First-principles data

Q: What does HISS give for SrCF (space group C2/m, #12)?
A: The calculated lowest direct bandgap is 5.875 eV.